Simulation summary

| Compound | Space group | Theory | Distance to the next valence band [eV] |
|---|---|---|---|
| antiperovskite Na<sub>3</sub>OI | - | r2SCAN meta-GGA | 0.00 |
| Ba<sub>2</sub>Ag<sub>2</sub>S<sub>3</sub> | C2/m | r2SCAN+rVV10 | 0.05 |
| C12H17ClO3 | P-1 | r2SCAN+rVV10 | 0.00 |
| La<sub>2</sub>HgI<sub>6</sub> | P-31m | r2SCAN+rVV10 | 1.54 |
| YCuS<sub>2</sub> | P2<sub>1</sub>/c | r2SCAN meta-GGA | 0.00 |
| Ag2O | Cmcm | r2SCAN meta-GGA | 0.25 |
| SrBiO<sub>2</sub>I | Cmcm | r2SCAN meta-GGA | 0.42 |
| Rb2(O2)F6 | P1 | r2SCAN meta-GGA | 0.30 |